Computed values

With HISS, we obtain for the (10-10) face of Ga$_{3}$As$_{2}$Sb (P31m, #157) (t$_{film}$ = 18.5 Å) a theoretical E$_{gap}$ of 1.38 eV.
With DFT-LDA, we obtain for the strontium aluminum arsenide Sr$_{3}$Al$_{2}$As$_{4}$ (C2/m, #12) a theoretical E$_{gap}$ of 0.17 eV.
Calculations on the (100) face of lutetium aluminum silicide LuAlSi (Cmcm, #63) (t$_{film}$ = 7.9 Å) with HISS+SOC yield a theoretical E$_{gap}$ of 0.00 eV.
Calculations on the magnesium ruthenium cobalt silicide MgRuCoSi (F-43m, #216) with HSE06 hybrid DFT yield a theoretical E$_{gap}$ of 0.00 eV.